DFT results

Be2CaP2 (P-3m1, No. 164) by hybrid DFT (HSE06) => average volume per atom 15.9 Å^3/atom
Ba2ZnReO6 (Fm-3m), neutral O vacancy, 40-atom cell, from the pure elements by r²SCAN+rVV10 => formation enthalpy 5.00 eV
Sc4TiAs5, (100) film, about 8 Å thick ({310} on the underlying cubic axes), with Mg for the outermost Sc by DFT (r2SCAN) => work function φ 4.78 eV
NiHfSc (0 0 1) (Pnma, No. 62), 7.6 Å thick by DFT (PBEsol) => electronic DOS in a window of about ±0.2 eV centered on the Fermi energy 1.158 states/eV per atom
La2Ru2CGe2 (C2/m), S substituting for C, 1 in 4 by PET-OMat-S (machine-learned potential) => ΔE_sub -1.33 eV
Zr4SiC2P (11-20) (P-6m2, No. 187), 8.4 Å thick by r²SCAN+SOC => work function φ 3.06 eV
HfGe4SiN8 (R3m), neutral Ge vacancy (4-fold site), 28-atom cell by DFT (r2SCAN) (remark: doubtful) => net spin magnetic moment per cell 4 Bohr magnetons
kesterite SnZnCu2S4, point defect Sc_{Zn}, substituted fraction x = 1/4 by vdW-DF2 (remark: doubtful: it includes the strain energy of another functional's geometry) => ΔE_sub -2.47 eV
MgMnIn4Se5S3 (P1) by hybrid DFT (HSE06) => net spin moment 0.36 μ_B/atom
Ca3PClI2 (P4/mmm) by DFT (PBEsol) => bulk modulus 37 GPa
Ti2CuTe4 (I41/amd, No. 141), point defect Cr_{Cu}, substituted fraction x = 1/4 by PBEsol+DMFT => maximum dynamically screened moment of a d shell in the paramagnetic state 4.535 Bohr magnetons, maximum short-time (τ = 0) d-shell moment 4.592 Bohr magnetons
AlCuCoRu (1 1 0) (F-43m, No. 216), 8.2 Å thick by DFT (r2SCAN) (remark: doubtful: it includes the strain energy of another functional's geometry) => γ_surf 1.76 J/m2
Co6Ga5Ge (Cmmm), neutral Ga vacancy (site 1 of 3), 36-atom cell by DFT (LDA) (remark: doubtful: the smearing may have much effect on the result) => net spin magnetic moment per cell 0.003 Bohr magnetons, largest atomic spin magnetic moment 0.001 Bohr magnetons
InAg2Mg2 (1 0 0) (P4/mbm, No. 127), 11.3 Å thick by hybrid DFT (HSE06) => computed bandgap 0.00 eV
fluorite-type CoSi2 (Fm-3m, No. 225), point defect Pd_{Si}, substituted fraction x = 1/32 by hybrid DFT (HSE06) (remark: doubtful) => ΔE_sub 1.59 eV
CoRuScP2 (1 0 0) (I-4m2, No. 119), 5.7 Å thick by DFT (r2SCAN) => γ_surf 2.00 J/m2
Zn3CdS2Se2 (P-4m2, No. 115), neutral point defect Cd_{i}, supercell of 32 atoms by DD-r²SCANH (remark: doubtful) => computed widest DOS gap near the Fermi level EF 1.423 eV
Bi2AsTe (R-3m), (10-10) surface, 3.9 Å film by hybrid DFT (HSE06) (remark: doubtful: it includes the strain energy of another functional's geometry) => γ_surf 0.33 J/m2
La2MnPt9 (P4/mmm), neutral Pt vacancy (site 3 of 4), 24-atom cell by AM05 => electronic DOS in a window of about ±0.4 eV centered on the Fermi energy 0.687 states/eV per atom, spin polarisation near the Fermi level 12.32 %, net spin magnetic moment per cell 8.722 Bohr magnetons, largest atomic spin magnetic moment 3.809 Bohr magnetons
Sn2Ir2Mg (11-20) (P-3m1, No. 164), 8.9 Å thick by r²SCAN+SOC (remark: doubtful: it includes the strain energy of another functional's geometry) => γ_surf 1.13 J/m2
Pt4La4Sr (1 0 0) (I4/m, No. 87), 19.1 Å thick by DFT (r2SCAN) => γ_surf 0.72 J/m2
GaBiO3 (Cm, No. 8) by DFT (r2SCAN) => average volume per atom 13.1 Å^3/atom
MgLaCoAl2 (P4/mmm), Cu substituting for Co, 1 in 8 by DFT (PBEsol) => ΔE_sub 1.10 eV
V2Pd (P4/nmm) by DFT (PBEsol) => stiffness matrix element C33 254.9 GPa, stiffness matrix element C44 50.30 GPa, Poisson's ratio (Voigt–Reuss–Hill average) 0.371, polycrystalline longitudinal elastic wave velocity vl 5.690 km s⁻¹, transverse sound velocity vt of the polycrystalline aggregate 2.577 km s⁻¹, Debye characteristic temperature from elastic data 363.2 K